Calculated properties

Task: estimate the r²SCAN+rVV10 result for an electron trapped by its own lattice distortion in Cd$_3$Se$_2$S (Cc) (remark: no self-trapped carrier was found).
Answer: E$_{ST}$ 0.00 eV